cubic Laves phase Cu2Mg by PBE → C33 132 GPa, C44 45.9 GPa, C66 45.9 GPa; vs observed: C44 42.3 GPa